- Sr3TiAl2O9 [P-3m1]: DFT-HSE06 volume 11.2 Å³ per atom
- Cs<sub>4</sub>TeSe [P4/mmm]: PET-OMAD-S (machine-learned potential) volume 51.6 Å³ per atom
- Cd2HgZn3Te6 [P3m1]: DFT-HSE06 computed smallest direct gap 1.224 eV
- Hf3TaC4 [Pmmm]: DFT (LDA) (remark: doubtful: it includes the strain energy of another functional's geometry) formation energy -0.95 eV per atom
- CsClF<sub>6</sub> [R-3], -0.8% (0001) biaxial strain: r2SCAN+D3(BJ)-ATM lowest optical phonon at the zone centre (negative if imaginary) 73.34 cm⁻¹, mean electronic relative permittivity 2.479, long-wavelength refractive index (mean over directions) 1.575, birefringence (extraordinary less ordinary index) 0.012
- GaAlSe<sub>3</sub> [R3c]: rSCAN (remark: doubtful: it includes the strain energy of another functional's geometry) formation energy -0.72 eV per atom
- Z-phase NbCrN: HISS lowest optical phonon at the zone centre (negative if imaginary) 152.5 cm⁻¹
- ZrOSe [P4/nmm]: HISS+SOC computed band gap 1.53 eV